Compound; Symmetry; Theory; Result
rhombohedral Sc4MgCuGa2; R-3m; r²SCAN; "imaginary part of the interband dielectric function at 0.5 eV 34; imaginary part of the interband dielectric function at 0.75 eV 30; imaginary part of the interband dielectric function at 1 eV 21; imaginary part of the interband dielectric function at 1.25 eV 23; imaginary part of the interband dielectric function at 1.5 eV 25; imaginary part of the interband dielectric function at 2 eV 21"
rhombohedral In12Sn6Bi; R-3m; r²SCAN; "tin electric field gradient (V_zz) -4.08 ×10²¹ V/m²; EFG asymmetry parameter η at the Sn site 0.88; bismuth electric field gradient (V_zz) 30.1 ×10²¹ V/m²; EFG asymmetry parameter η at the Bi site 0.00; magnitude of e²qQ/h at the Bi site 307 MHz; highest nuclear quadrupole resonance frequency of bismuth 51.2 MHz"
tetragonal ordered RuSn0.5Ge0.5; P4/mmm; r²SCAN; resistivity × MFP, worst axis 20.5 ×10⁻¹⁶ Ω m²
BaMgSn3; I-4m2; r²SCAN; bulk elastic modulus 38 GPa
orthorhombic PuAmO3; Pnma; r²SCAN+U; "magnitude of the spin contribution to the plutonium magnetic moment in the presence of SOC 3.83 μB; magnitude of the spin contribution to the americium magnetic moment in the presence of SOC 5.60 μB; total spin magnetic moment with spin-orbit coupling 10.70 μB per formula unit"
Cs2Ti2O5; C2/m; r²SCAN; "E above hull 0.0 meV per atom; cohesive energy E_c 5.67 eV/atom; crystallographic density D_x 4.54 g/cm³"
FrGdSe2; R-3m; r²SCAN+rVV10 shifted to the HSE06 gap; "refractive index for 589 nm light polarised normal to the c axis 2.52; refractive index at 589 nm for light polarized along c 2.43"
monoclinic K3Y2PuO6; C2/m; r²SCAN; "E above hull 4 meV per atom; cohesive energy E_c 5.50 eV/atom; crystallographic density D_x 5.34 g/cm³; spin-orbit-corrected formation energy per atom -2.907 eV/atom"